First-principles data

Formula & Symmetry & Method & Enthalpy of formation [eV/atom] \\
\hline
Ca2Bi2(PO4)3Cl & P1 & r2SCAN meta-GGA & -2.46 \\
TiCoZnSb$_2$ & Pm & r2SCAN+rVV10 & -0.37 \\